Compound; Space group; Case; Method; Remark; Result
CuAl2 intermetallic; I4/mcm; C bound to the Al vacancy, C coordinated by 4 Al, vacancy formation energy included, referenced to diamond and elemental Al; r²SCAN+rVV10 on rescaled r²SCAN geometries; not checked against measurements; solution energy E_sol excluding zero-point energy 2.34 eV
a-SiOₓ, x = 1.5, with a single Mg interstitial; -; for q = 0, averaged over cells with only the lowest-energy site of each counted; r²SCAN+rVV10 on r²SCAN geometries; "not checked against measurements; the glass is a bond-switching model; the glass settled further in some cells"; "solution energy relative to bulk Mg 0.76 eV; incorporation energy relative to an isolated Mg atom -1.06 eV"
Rh_i in a-SiN:H ([H] = 20 at.%); -; charge state q = +3, electron chemical potential at midgap, average over the cells' most stable sites; HSE06 on r²SCAN geometries; "not checked against measurements; the glass is a bond-switching model; the glass settled further in some cells; the guest binds to a flaw of the glass in some cells"; incorporation energy relative to an isolated Rh atom 1.30 eV
amorphous-phase Si2N2O; -; one He atom, lowest-energy site in one cell, centered 3.08 Å from the nearest atom of the pristine glass, shortest contact He–O 3.08 Å; PBE0-D3(BJ) on r²SCAN+rVV10 geometries; "not checked against measurements; a learned potential made the glass"; energy of solution from the gas phase (negative if energetically favourable) -0.06 eV
OsAl intermetallic; Pm-3m; chlorine at an interstitial site, lowest-energy site, Cl coordinated by 2 Al and 4 Os, relative to gas-phase Cl2; RPBE on rescaled r²SCAN geometries; not checked against measurements; "solution energy E_sol excluding zero-point energy 6.18 eV; impurity solution energy after r2SCAN zero-point correction 6.23 eV"
tungsten nitride (WN); Pm-3m; nickel at an interstitial site; r²SCAN; not checked against measurements; solution energy of Ni relative to bulk Ni 1.12 eV
amorphous silicon oxycarbide with 9% C and no H (modelled as Si42C10O64); -; one Ne atom, at one cell's lowest site, centred 3.03 Å from the nearest atom of the undisturbed glass, closest contact Ne to O 3.04 Å; r²SCAN+rVV10; "not checked against measurements; the glass is a bond-switching model"; "energy of solution from the gas phase (negative if energetically favourable) -0.15 eV; zero-point vibrational energy (ZPVE) correction to the solution energy 0.01 eV"
amorphous AlN; -; one Kr atom, at one cell's lowest site, centred 0.85 Å from the nearest atom of the undisturbed glass, closest contact Kr to Al 2.40 Å; r²SCAN on r²SCAN+rVV10 geometries; "not checked against measurements; a learned potential made the glass; bonds of the glass change"; energy of solution from the gas phase (negative if energetically favourable) 4.64 eV
CoSi2; Fm-3m; Li on Si's site; optB86b-vdW on r²SCAN geometries; not checked against measurements; Li impurity formation energy, referenced to bulk Li and bulk Si 1.32 eV
titanium carbide (TiC); Fm-3m; tungsten at an interstitial site; PBEsol on r²SCAN geometries; "not checked against measurements; a lower, disordered structure isn't counted; it pushes an atom of Ti off its site"; solution energy of W relative to bulk W 9.02 eV
vanadium silicide (VSi2); P6_222; hydrogen at an interstitial site, preferred site, H chemical potential from H2(g); r²SCAN+rVV10 on rescaled r²SCAN geometries; not checked against measurements; "solution energy E_sol excluding zero-point energy 0.90 eV; impurity solution energy after r2SCAN zero-point correction 0.99 eV"
extra Cu atom in organosilicate glass (SiCOH) with one methyl group to each Si; -; charge state q = +1, electron chemical potential at midgap, average over the cells' most stable sites; HSE06 on r²SCAN geometries; "not checked against measurements; the glass is a bond-switching model"; incorporation energy relative to an isolated Cu atom -1.22 eV
single interstitial Mo atom in a-Al2O3; -; charge state q = +2, electron chemical potential at midgap, average over the cells' most stable sites; PBEsol on r²SCAN geometries; "not checked against measurements; a learned potential made the glass; the glass settled further in some cells; this method may prefer other sites"; "solution energy relative to bulk Mo 3.11 eV; incorporation energy relative to an isolated Mo atom -4.00 eV"
titanium silicide (TiSi2); Fddd; germanium on the silicon site, chemical potentials bounded by the elemental phases or spontaneous vacancy formation, competing compounds not considered; PBEsol on r²SCAN geometries; not checked against measurements; "Ge impurity formation energy in the Ti-rich limit, referenced to bulk Ge -0.68 eV; Ge impurity formation energy in the Si-rich limit, referenced to bulk Ge 0.32 eV"
titanium aluminum nitride (TiAlN2); I4_1/amd; sodium at an interstitial site, ordered phase of the alloy; optB86b-vdW on r²SCAN geometries; "not checked against measurements; a lower, disordered structure isn't counted; it pushes an atom of Al off its site"; solution energy of Na relative to bulk Na 9.11 eV
Ag; Fm-3m; vacancy-trapped fluorine, vacancy creation plus F insertion beside 12 Ag, HF dissociating to supply F and give off H2; RPBE on rescaled r²SCAN geometries; "not checked against measurements; it has a very soft mode at the vacancy, so its vibrations are rough"; impurity solution energy after r2SCAN zero-point correction 1.24 eV
vanadium nitride (V2N); P-31m; H bound to the V vacancy, H coordination: 5 V + 2 N, incl. E_f of the V vacancy, μ_H from H2(g), μ_V from elemental V; r²SCAN; not checked against measurements; "solution energy E_sol excluding zero-point energy 2.46 eV; solution energy E_sol including zero-point energy 2.50 eV"
amorphous-phase Al2SiO5; -; one triplet O2 molecule, deepest energy well in a single cell, centered 2.53 Å from the closest atom of the undisturbed matrix, with a closest O–O contact of 2.70 Å; PBE0-D3(BJ) on r²SCAN+rVV10 geometries; "not checked against measurements; a learned potential made the glass; the search can miss sites where the gas takes an electron or reacts"; energy of solution from the gas phase (negative if energetically favourable) 0.09 eV
single interstitial Ga atom in a-Ti37Al27C36; -; initially placed in the largest voids and relaxed, averaged over sites; RPBE on r²SCAN geometries; "not checked against measurements; a learned potential made the glass"; solution energy relative to bulk Ga 0.46 eV
niobium nitride (NbN); P-6m2; ruthenium on the nitrogen site, chemical potentials bounded by the elemental phases or spontaneous vacancy formation, competing compounds not considered; RPBE on r²SCAN geometries; "not checked against measurements; may not be converged with the cell's size"; "Ru impurity formation energy in the Nb-rich limit, referenced to bulk Ru 7.03 eV; Ru impurity formation energy in the N-rich limit, referenced to bulk Ru 8.94 eV"
normal-density amorphous SiO2 generated by bond switching; -; one NH3 molecule, lowest-energy site in one cell, centered 2.31 Å from the nearest atom of the pristine glass, shortest contact N–Si 2.05 Å; rev-vdW-DF2 on r²SCAN+rVV10 geometries; "not checked against measurements; the glass is a bond-switching model"; energy of solution from the gas phase (negative if energetically favourable) -0.61 eV
an extra In atom in amorphous Ta4N5; -; relaxed from the largest voids, mean over sites; PBEsol on r²SCAN geometries; "not checked against measurements; a learned potential made the glass; the glass settled further at some sites"; solution energy relative to bulk In 1.45 eV
single interstitial Cu atom in a-La2Hf2O7; -; for q = 0, averaged over cells with only the lowest-energy site of each counted; PBEsol on r²SCAN geometries; "not checked against measurements; a learned potential made the glass; charge or spin leaves the guest in some cells"; "solution energy relative to bulk Cu 2.38 eV; incorporation energy relative to an isolated Cu atom -1.70 eV"
Al; Fm-3m; boron at an interstitial site, energetically preferred site, surrounded by 6 Al, B chemical potential set by rhombohedral α-B; r²SCAN+rVV10 on rescaled r²SCAN geometries; the same calculation in r2SCAN missed its lab check on heats of solution; solution energy E_sol excluding zero-point energy 1.54 eV
hydrogenated amorphous silicon carbide (SiC:H) with 42% H (modelled as Si40C44H60); -; one HF molecule, at one cell's lowest site, centred 2.22 Å from the nearest atom of the undisturbed glass, closest contact H to H 1.45 Å; PBE0-D3(BJ) on r²SCAN+rVV10 geometries; "not checked against measurements; the glass is a bond-switching model"; energy of solution from the gas phase (negative if energetically favourable) -0.24 eV
Al_i in a-SiOCN:H (11% H); -; charge state q = +2, electron chemical potential at midgap, average over the cells' most stable sites; DD-PBE0 on r²SCAN geometries; "not checked against measurements; the glass is a bond-switching model; charge or spin leaves the guest in some cells"; incorporation energy relative to an isolated Al atom -1.02 eV
MoSi2; I4/mmm; Sn on Mo's site, rich limits set by the pure elements or spontaneous vacancies, ignoring other compounds; RPBE on r²SCAN geometries; "not checked against measurements; may not be converged with the cell's size"; "Sn impurity formation energy in the Mo-rich limit, referenced to bulk Sn 5.89 eV; Sn impurity formation energy in the Si-rich limit, referenced to bulk Sn 4.51 eV"
Ti2AlN; P63/mmc; Ru on Al's site; RPBE on r²SCAN geometries; not checked against measurements; Ru impurity formation energy, referenced to bulk Ru and bulk Al 0.55 eV
Pt; Fm-3m; F trapped at a vacancy, F next to 12 Pt, including the vacancy's formation, F taken from HF with release of H2; RPBE on rescaled r²SCAN geometries; "not checked against measurements; run without spin, though r2SCAN would give the crystal moments"; "solution energy E_sol excluding zero-point energy 3.37 eV; impurity solution energy after r2SCAN zero-point correction 3.28 eV"
palladium silicide (Pd2Si); P-62m; oxygen at an interstitial site, preferred site, O chemical potential from O2(g); r²SCAN+rVV10 on rescaled r²SCAN geometries; not checked against measurements; "solution energy E_sol excluding zero-point energy -0.56 eV; impurity solution energy after r2SCAN zero-point correction -0.55 eV"
an extra Zn atom in porous organosilicate glass (SiCOH) with two methyl groups to three Si; -; charge +2, Fermi level at mid-gap, mean over cells' lowest sites; HSE06 on r²SCAN geometries; "not checked against measurements; the glass is a bond-switching model"; incorporation energy relative to an isolated Zn atom 1.83 eV
Ta2N; P-31m; Ru on Ta's site; r²SCAN; not checked against measurements; Ru impurity formation energy, referenced to bulk Ru and bulk Ta 2.25 eV